DFT results

| compound | space group | system | lab value | method | remark | result |
|---|---|---|---|---|---|---|
| Pd2Ni4ZnCd5 | I4/mmm | - | - | GGA-PBEsol | without LO-TO splitting | highest zone-center phonon frequency 235 cm⁻¹ |
| Ca2Au2AsSb | P3m1 | - | - | HSE | - | bulk modulus 55 GPa |
| ZnMoN2 | #194 | - | - | r²SCAN | - | lattice constant a 2.909 Å; lattice constant c 10.72 Å; density 8.007 g/cm³; mean distance to the nearest neighbour 2.134 Å; shortest distance from Mo to its first shell of neighbours 2.119 Å; longest distance from Mo to its first shell of neighbours 2.119 Å |
| chalcopyrite MgSnSb2 | - | - | - | LDA | - | formation energy -0.11 eV per atom |
| Zn3Al | #12 | +2% biaxial strain parallel to (010), zero out-of-plane strain | - | HISS | - | density of states within about 0.2 eV of the Fermi level 0.255 states/eV per atom; mean Fermi velocity 15.02 10⁵ m/s; mean in-plane stress, positive in tension 3.110 GPa |
| anatase TiO2 | I41/amd | +4.5% shear strain between [100] and [001] | - | GFN1-xTB (tight binding) | - | energy relative to the unstrained cell 2.747 meV/atom; shear stress 2.035 GPa |
| TiTe2Se | P21/m | - | - | r2SCAN+D3(BJ) | - | volume 24.6 Å³ per atom |
| C4O6 | #14 | - | - | HSE06+D3(BJ) | - | formation energy -0.73 eV per atom |
| PdAl | R-3m | - | - | r²SCAN | - | volume 14.2 Å³ per atom |
| ZrSeS4 | #10 | - | - | DD-RSH-CAM | - | calculated band gap 1.35 eV |
| Ni2CuGa | I4/mmm | - | - | GGA-PBEsol | - | elastic Debye temperature 427.7 K |
| CaSiN2 (calcium silicon nitride) | #122 | P = 15 GPa | CaSiN2 (orthorhombic, Pbca) at ambient pressure: optical gap 4.16 eV (powder, diffuse reflection spectrum) | HSE | - | calculated smallest direct gap 5.649 eV |
| NbTaW2Si2 | Fmm2 | on the lattice of HfTaW2Si2 | - | OFR2 | - | density of states within about 0.2 eV of the Fermi level 0.760 states/eV per atom |
| H3SBr | #160 | +3% strain applied along the [1-100] axis | - | optB88-vdW | - | volume 15.4 Å³ per atom |
| Al4PAs2Sb | #82 | - | - | GFN1-xTB (tight binding) | - | volume 22.3 Å³ per atom |
| CaS3 (calcium trisulfide) | #41 | biaxial ε_∥ = -2.25%, (001) plane | - | r2SCAN+D3(BJ)-ATM | - | volume 21.5 Å³ per atom |
| MgZn7SSe7 | #156 | - | - | WC | doubtful: it includes the strain energy of another functional's geometry | formation energy -0.68 eV per atom |
| Y4O | Pm-3m | - | - | optB88-vdW | - | density of states within about 0.4 eV of the Fermi level 1.132 states/eV per atom; highest zone-centre vibration of the computed cell 266.2 cm⁻¹ |
| CaPd3B | #99 | under +3% shear between [001] and [110] | - | r²SCAN | - | lowest optical phonon at the zone centre (negative if imaginary) 109.8 cm⁻¹ |
| MgYPdRh | #216 | - | - | PET-OMAD-S (machine-learned potential) | - | volume 17.6 Å³ per atom |
| GaAl2N2As | #4 | - | - | GGA-PBEsol | - | volume 13.8 Å³ per atom |
| Ag4CuAl5 | #187 | - | - | r²SCAN | - | calculated band gap 0.00 eV |
| Ga3AlNSb2As | #6 | - | - | SOGGA11 | - | formation energy -0.07 eV per atom |
| KRhO2 | #227 | - | - | TASK | - | calculated band gap 1.77 eV |
| Mn3Co | #221 | - | - | LDA | doubtful | density of states within about 0.2 eV of the Fermi level 1.305 states/eV per atom; mean Fermi velocity 2.988 10⁵ m/s; shear modulus (Hill average) 169.4 GPa; Young's modulus (Hill average) 434.6 GPa; elastic constant C11 463.1 GPa; elastic constant C12 268.5 GPa |
| Ga2Al3As5 | #8 | -0.8% strain applied along the [100] axis | - | HSE | - | calculated band gap 2.02 eV |
| ZrSc2Pt3Pd3In3 | #44 | - | - | LAK | doubtful: it includes the strain energy of another functional's geometry | formation energy -0.88 eV per atom |
| CaPb2SnTe4 | #123 | biaxial ε_∥ = +2.4%, (001) plane | - | r²SCAN | - | lowest optical phonon at the zone centre (negative if imaginary) -64.21 cm⁻¹ |
| Ni2AuZn3 | #123 | - | - | GGA-PBEsol | without LO-TO splitting | highest zone-center phonon frequency 253 cm⁻¹ |
| In2Al2P3As | P-4m2 | on the lattice of In2Ga2P3As | - | r²SCAN | - | lowest optical phonon at the zone centre (negative if imaginary) 53.47 cm⁻¹ |
| MgTi2Zn | #99 | - | - | HSEsol+SOC | - | calculated band gap 0.00 eV |
| VZrTa2Ge2 | #107 | - | - | HSE12s | - | density of states within about 0.2 eV of the Fermi level 0.303 states/eV per atom |